Calculated properties

BiIn₂As [#115], on the lattice of In2BiSb by DFT (r2SCAN) => bulk modulus 26 GPa
Pt₃RhCoLa [#74] by DFT-PBEsol (remark: not the ground state) => bulk modulus 182 GPa
FeMn₅Pd₆ [#12] by MACE-MPA-0 (machine-learned potential) (remark: not the ground state) => bulk modulus 121 GPa
AuLa [#221] by PET-OMat-S (machine-learned potential) => bulk modulus 66 GPa
Zn₂NaCsP₂ [#99] by DFT-PBEsol => bulk modulus 27 GPa
Cd₂TaTi₃C₂ [#156], on the lattice of Ti3TaIn2C2 by DFT (r2SCAN) => bulk modulus 135 GPa
CrRh6Ru [P4/mmm] by DFT-PBEsol => bulk modulus 284 GPa
Pb₃Ru₂La₃ [#12] by PET-OMat-S (machine-learned potential) => bulk modulus 62 GPa